LAK with a full core hole on r²SCAN geometries predicts that an O atom (neighbours Zn at 1.96 Å (which has 4 O), Zn at 2.01 Å (4 O), Zn at 2.03 Å (4 O), Zn at 2.05 Å (4 O)) in a-In–Ga–Zn–O with cation ratio In:Ga:Zn = 3:1:1 (pristine, quenched model 4, 1 eV broadening, energies calibrated against the measured ZnO peak) (remark: such values missed their lab check; a learned potential made the glass) has an onset of the O K-edge absorption (where the cross-section reaches 0.25 Mb) of 532.23 eV, a centroid of the O K-edge absorption (over 528 to 548 eV) of 538.23 eV, a peak energy of the O K-edge absorption (1st of 2 peaks) of 534.4 eV and a peak energy of the O K-edge absorption (2nd of 2 peaks) of 545.0 eV.
LAK + Boltzmann transport with a constant mean free path gives Bi2Pd3S2 (space group C2/m) (r2SCAN-optimized geometry, lattice parameters a > b > c) (remark: the same calculation in r2SCAN missed its lab check; so anisotropic that a polycrystal's value can lie far from the mean) an ordinary weak-field Hall coefficient at 295 K (negative if electron-like) (averaged over directions) of 1.74 ×10⁻¹⁰ m³/C.
rev-vdW-DF2 predicts that *CH3C(CH)NCCH → *CH3C(C)NCCH + *H on the Co/Si-terminated CoSi(100) facet (remark: this method missed its lab check) has an activation barrier from the adsorbed reactant of 1.28 eV.
r²SCAN on r²SCAN+rVV10 geometries predicts that a surface Ti atom (bonded to 5 O, and to Cl of the adsorbate; 0.7 Å below the adsorbate-free surface's top heavy atom; one of 3 alike) beside the adsorbed product of the step HfCl4 → HfCl3* + Cl* on clean (101) face of TiO2 in the anatase structure (coverage = 0.86/nm2) (remark: the product may have lower forms) has a Bader charge of Ti (ground state) of 2.29 e and a range of the initial-state Ti 2p3/2 shifts over the like atoms (highest less lowest) of 0.24 eV.
PBE0-D3(BJ)/SMD//B3LYP-D4 predicts that the aqueous cleavage of the Si-Br bond of SiH2(SiH3)-Br (a cluster model of silicon after a halogen's etch) by water (3 further explicit waters, in pure water, associative path) (remark: this method missed its lab check; in ωB97M-V/SMD it lies below a neighboring minimum, so is no barrier from that side) has a Gibbs energy of the second transition state relative to the separated reactants (Si-Br breaks and H transfer, 25 °C) of 7.0 kJ/mol.
r²SCAN+rVV10//rev-vdW-DF2 predicts that the dissociation of cyclo[CH2CH2CH2CH2CH2CH2CH2CH2]* into cyclo[CH2CH2CH2CH2CH2CH2CH2CH]* and H* on the Si-terminated PtSi(011) surface (axes b < a < c) (remark: the same calculation in rev-vdW-DF2 missed its lab check) has an activation barrier from the adsorbed reactant of 1.09 eV and an energy of the transition state relative to the gas-phase reactant of 0.43 eV.
binary-encounter-Bethe (BEB) theory on Hartree-Fock orbitals with an ωB97M-V threshold gives gaseous Mo(CF3)F5 (name: pentafluoro(trifluoromethyl)molybdenum) (remark: not checked against measurements; Hartree-Fock's electronic state may differ from DFT's) a total electron-impact ionization cross section at 15 eV of 0.145 Å², a total electron-impact ionization cross section at 20 eV of 0.589 Å², a total electron-impact ionization cross section at 30 eV of 3.82 Å², a total electron-impact ionization cross section at 50 eV of 8.10 Å², a total electron-impact ionization cross section at 70 eV of 10.2 Å² and a total electron-impact ionization cross section at 100 eV of 11.4 Å².
RPBE//rev-vdW-DF2 gives MoF3* → MoF2* + F* on Mo(110) an activation barrier from the adsorbed reactant of 0.53 eV.